r²SCAN predicts that a trigonal Zr₄CN₃(112̄0) slab (space group P3̄m1) (4.8 Å film) has a work function φ of 3.5 eV.
vdW-DF3-opt2 predicts that the (10-10) surface of Ti3Co2Ga3 (space group P-62m) (22.8 Å film) has a work function φ of 4.3 eV.